VNiMg₃₀O₃₂ in #123 by r2SCAN+U shifted to the HSE06 gap => direct absorption edge (α = 1 μm⁻¹) 5.55 eV, computed absorption onset relative to the band gap 2.62 eV, direct absorption edge (α = 10 μm⁻¹) 6.53 eV, α_dir(589 nm) 0.00 per μm, limiting efficiency of a 0.5-micrometre-thick solar cell based on the direct absorption spectrum 0.0 %
CrHgCsBr₆ in #149 by r2SCAN+U+rVV10 shifted to the HSE06 gap => direct absorption edge (α = 1 μm⁻¹) 3.09 eV, computed absorption onset relative to the band gap 0.06 eV, direct absorption edge (α = 10 μm⁻¹) 3.51 eV, α_dir(589 nm) 0.00 per μm, limiting efficiency of a 0.5-micrometre-thick solar cell based on the direct absorption spectrum 2.9 %
C₂₂H₃₂MnN₁₂O₁₀ in #2 by r2SCAN+rVV10 shifted to the HSE06 gap => direct absorption edge (α = 1 μm⁻¹) 3.22 eV, computed absorption onset relative to the band gap 0.02 eV, direct absorption edge (α = 10 μm⁻¹) 5.46 eV, α_dir(589 nm) 0.00 per μm, limiting efficiency of a 0.5-micrometre-thick solar cell based on the direct absorption spectrum 0.4 %
C22H24N4NiO8 in P-1 by r2SCAN+rVV10 shifted to the HSE06 gap => direct absorption edge (α = 1 μm⁻¹) 4.11 eV, computed absorption onset relative to the band gap 0.00 eV, direct absorption edge (α = 10 μm⁻¹) 4.22 eV, α_dir(589 nm) 0.00 per μm, limiting efficiency of a 0.5-micrometre-thick solar cell based on the direct absorption spectrum 0.0 %
Na₂CsSbBr₆ in #146 by r2SCAN+rVV10 shifted to the HSE06 gap => direct absorption edge (α = 1 μm⁻¹) 3.93 eV, computed absorption onset relative to the band gap 0.01 eV, direct absorption edge (α = 10 μm⁻¹) 3.93 eV, α_dir(589 nm) 0.00 per μm, limiting efficiency of a 0.5-micrometre-thick solar cell based on the direct absorption spectrum 0.1 %
NiCuRb₂O₄ in #43 by r2SCAN+U shifted to the HSE06 gap => direct absorption edge (α = 1 μm⁻¹) 3.30 eV, computed absorption onset relative to the band gap 0.52 eV, direct absorption edge (α = 10 μm⁻¹) 3.89 eV, α_dir(589 nm) 0.00 per μm, limiting efficiency of a 0.5-micrometre-thick solar cell based on the direct absorption spectrum 1.5 %
YCuS2 in R-3m by r2SCAN+rVV10 shifted to the HSE06 gap => direct absorption edge (α = 1 μm⁻¹) 3.63 eV, computed absorption onset relative to the band gap 0.67 eV, direct absorption edge (α = 10 μm⁻¹) 3.66 eV, α_dir(589 nm) 0.00 per μm, limiting efficiency of a 0.5-micrometre-thick solar cell based on the direct absorption spectrum 0.6 %
Na₂ZnPO₅H in #14 by r2SCAN shifted to the HSE06 gap => direct absorption edge (α = 1 μm⁻¹) 5.96 eV, computed absorption onset relative to the band gap 0.34 eV, direct absorption edge (α = 10 μm⁻¹) 6.97 eV, α_dir(589 nm) 0.00 per μm, limiting efficiency of a 0.5-micrometre-thick solar cell based on the direct absorption spectrum 0.0 %